First-principles data

Task: estimate the HSE06 on r²SCAN geometries result for an In atom (bonded to 6 O at 2.08 to 2.60 Å) in low-density amorphous InGaZnO4 (5.53 g/cm³) (defect-free, melt-quenched sample 3) (remark: such values missed their lab check, which had only other elements; a learned potential made the glass).
Answer: QCC C_Q for In-115 151 MHz